Simulation summary

formula & symmetry & theory & remark & result \\
\hline
orthorhombic Ta$_3$Al & #63 & DFT (r2SCAN) & doubtful: two programs disagree under PBEsol & imaginary refractive index (589 nm) 3.335; imaginary refractive index (193 nm) 2.284 \\
Cr4In & I4/m & DFT (r2SCAN) & not the ground state; doubtful: two programs disagree under PBEsol & imaginary refractive index (589 nm) 4.237 \\